Calculated properties

Task: estimate the DFT (PBEsol) result for a Ru_Ti^0 center in Sn3Ru2Ti3 (space group P-62m) (24-atom cell, μi = μi(pure element)).
Answer: formation energy 1.73 eV

Q: What does DFT (r2SCAN) give for a Vac_S^0 center (next to 1 Mo and 2 Ta) in VMoTa2S8 (space group Pmm2) (24-atom cell, μi = μi(pure element)) (remark: doubtful: it includes the strain energy of another functional's geometry)?
A: The formation energy is 3.07 eV.

Task: estimate the r2SCAN+D3(BJ) result for a Li_i^0 center in Bi2Ba4O (space group P2_1/m) (28-atom cell, μi = μi(pure element)) (remark: doubtful).
Answer: formation energy 0.62 eV

Task: estimate the PET-OMat-S (machine-learned potential) result for a V_Ca^0 center (14-fold site) in Ca5P3H (space group P6_3/mcm) (36-atom cell, μi = μi(pure element)).
Answer: formation energy 2.84 eV

Q: What does DFT (r2SCAN) give for a neutral O vacancy (site 2 of 4) in LaScGe2O7 (space group C2) (33-atom cell, from the pure elements)?
A: The formation energy is 3.92 eV.

Q: What does DFT (LDA) give for a V_Ir^0 center in Al3IrHf2 (space group R-3m) (24-atom cell, μi = μi(pure element))?
A: The formation energy is 3.57 eV.

Q: What does hybrid DFT (HSE06) give for a V_N^0 center (site 2 of 8) in Al4GaB3N8 (space group Cm) (32-atom cell, μi = μi(pure element))?
A: The formation energy is 4.93 eV.

Q: What does MS-B86bl give for a neutral Hg vacancy (site 2 of 2) in CdHg3Te4 (space group P-4m2) (32-atom cell, from the pure elements) (remark: doubtful: it includes the strain energy of another functional's geometry)?
A: The formation energy is 1.66 eV.

Q: What does DFT (LDA) give for a V_Cu^0 center (7-fold site) in Zn2Cu7Ca3 (space group C2/m) (36-atom cell, μi = μi(pure element)) (remark: doubtful: it includes the strain energy of another functional's geometry)?
A: The formation energy is 1.02 eV.

Task: estimate the r2SCAN+D3(BJ) result for a neutral Zr-on-Ti antisite in Zr2TiGeO8 (space group C222) (48-atom cell, from the pure elements).
Answer: formation energy -1.03 eV

Task: estimate the r2SCAN+SOC result for a Nb_Ti^0 center (site 2 of 4) in NbTi3C2N2 (space group Pm) (32-atom cell, μi = μi(pure element)).
Answer: formation energy 1.29 eV

Q: What does hybrid DFT (HSE06) give for a Ta_Nb^0 center (site 2 of 4) in Nb6TaHf (space group Amm2) (32-atom cell, μi = μi(pure element)) (remark: doubtful: it includes the strain energy of another functional's geometry)?
A: The formation energy is 0.02 eV.

Q: What does DFT (PBEsol) give for a V_Fe^0 center (site 1 of 4) in NiPt2Fe9 (space group P4/mmm) (48-atom cell, μi = μi(pure element))?
A: The formation energy is 1.67 eV.

Task: estimate the DFT (PBEsol) result for a V_Se^0 center (site 2 of 2) in ZnBeSe2 (space group Pmc2_1) (32-atom cell, μi = μi(pure element)).
Answer: formation energy 3.47 eV

Task: estimate the rVV10 result for a neutral Sb-on-Cu antisite in YCu2Sb2S2O4 (space group I4/mmm) (44-atom cell, from the pure elements).
Answer: formation energy 1.20 eV

Task: estimate the PET-OMat-S (machine-learned potential) result for a V_Zn^0 center in a sheet of ZnBr2 (zinc-rich, 36 atoms/cell).
Answer: formation energy 3.97 eV

Task: estimate the DFT (PBEsol) result for a Ta_As^0 center (5-fold site) in TaAs2 (space group C2/m) (arsenic-rich, 36 atoms/cell).
Answer: formation energy 4.70 eV

Q: What does hybrid DFT (HSE06) give for a neutral Se vacancy (next to 3 Mg and 1 Mn) in BaMg2MnSe4 (space group Cmcm) (32-atom cell, from the pure elements) (remark: doubtful: it includes the strain energy of another functional's geometry)?
A: The formation energy is 3.24 eV.

Task: estimate the rev-vdW-DF2 result for a neutral Y vacancy in LaYRu4 (space group F-43m) (24-atom cell, from the pure elements) (remark: doubtful: it includes the strain energy of another functional's geometry).
Answer: formation energy 3.11 eV

Q: What does DFT (r2SCAN) give for a V_Co^0 center (site 2 of 4) in NiCo7Fe8 (space group I4/mmm) (32-atom cell, μi = μi(pure element))?
A: The formation energy is 1.84 eV.

Q: What does hybrid DFT (HSE06) give for a V_Y^0 center (next to 3 Te) in Au2Y7Te2 (space group Imm2) (33-atom cell, μi = μi(pure element)) (remark: doubtful: it includes the strain energy of another functional's geometry)?
A: The formation energy is 2.31 eV.

Q: What does DFT (PBEsol) give for a V_Al^0 center in AlNaCs2F6 (space group Fm-3m) (40-atom cell, μi = μi(pure element))?
A: The formation energy is 17.34 eV.

Task: estimate the DFT (PBEsol) result for a Nb_Ta^0 center (site 2 of 2) in Ta2NbV2C5 (space group R3m) (40-atom cell, μi = μi(pure element)).
Answer: formation energy 0.09 eV

Q: What does hybrid DFT (HSE06) give for a Cu_i^0 center in Zn2Cu2La (space group I4/mmm) (25-atom cell, μi = μi(pure element)) (remark: doubtful: it includes the strain energy of another functional's geometry)?
A: The formation energy is 0.86 eV.

Q: What does DFT (r2SCAN) give for a V_O^0 center (site 2 of 2) in ScMg2SbO6 (space group R3) (40-atom cell, μi = μi(pure element))?
A: The formation energy is 5.20 eV.

Q: What does hybrid DFT (HSE06) give for a neutral Pb interstitial in PbSnSSe (space group P2/m) (32-atom cell, from the pure elements) (remark: doubtful: it includes the strain energy of another functional's geometry)?
A: The formation energy is 2.47 eV.

Task: estimate the DFT (r2SCAN) result for a V_Ru^0 center in Al3CoRu2 (space group P4/mmm) (24-atom cell, μi = μi(pure element)).
Answer: formation energy 1.48 eV

Q: What does DFT (PBEsol) give for a neutral N interstitial in Rh2NiAl (space group P4/mmm) (32-atom cell, from the pure elements)?
A: The formation energy is 1.08 eV.

Task: estimate the BEEF-vdW result for a neutral Re vacancy in a sheet of ReOF2 (32-atom cell, from the pure elements) (remark: doubtful: it includes the strain energy of another functional's geometry).
Answer: formation energy 2.76 eV

Q: What does rev-vdW-DF2 give for a neutral Ti vacancy (6-fold site) in Ti6AuAs2 (space group P31m) (27-atom cell, from the pure elements) (remark: doubtful: it includes the strain energy of another functional's geometry)?
A: The formation energy is 1.44 eV.

Task: estimate the rMS-RPBEl result for a V_Ru^0 center (4-fold site) in Ru6ScP4 (space group P-6m2) (33-atom cell, μi = μi(pure element)) (remark: doubtful: it includes the strain energy of another functional's geometry).
Answer: formation energy 1.49 eV

Q: What does mBEEF give for a V_Sn^0 center in SnGaZr4N2 (space group P-6m2) (32-atom cell, μi = μi(pure element)) (remark: doubtful: it includes the strain energy of another functional's geometry)?
A: The formation energy is 2.20 eV.